Sc2CrRh5B2 (space group P4/mbm) | GGA-PBE | energy of formation: -0.7 eV/atom